Calculated properties

Task: estimate the HSE06 result for HfNbNO3 [P21, No. 4] (-1.5% biaxial strain in the (001) plane).
Answer: theoretical band gap 3.75 eV